{"compound": "orthorhombic La3Ag4Al4", "space_group": "Immm, No. 71", "method": "r2SCAN", "average QTAIM atomic volume of La [Å³]": 24.2, "average QTAIM atomic volume of Ag [Å³]": 27.9, "average QTAIM atomic volume of Al [Å³]": 18.9}
{"compound": "orthorhombic Y5In2O", "space_group": "Pnma, No. 62", "method": "r2SCAN", "average QTAIM atomic volume of Y [Å³]": 20.8, "average QTAIM atomic volume of In [Å³]": 43.1, "average QTAIM atomic volume of O [Å³]": 13.6}